First-principles data

When CrMnOF2 (P1, #1) is calculated with r2SCAN+U, the computed band gap is 1.9 eV.
When CuNa2SiO4 (P42/m, #84) is calculated with r2SCAN+U, the computed band gap is 2.2 eV.
We ran r2SCAN on SrCdAlF7 (P21212) and found that its computed band gap is 5.8 eV.
When NiCu3O4 (P-1, #2) is calculated with r2SCAN+U, the computed band gap is 0.3 eV.
When IrRuO5 (Cmc21, #36) is calculated with r2SCAN+rVV10, the computed band gap is 0.0 eV.
When BeHf2O4 (I4/mmm) is calculated with PBEsol, the computed band gap is 0.0 eV.
We ran r2SCAN on PdCu2GeO5 (P63/mmc, #194) and found that its computed band gap is 0.0 eV.
We ran HSE06 on Be2AsN3 (Cmc21, #36) and found that its computed band gap is 5.1 eV.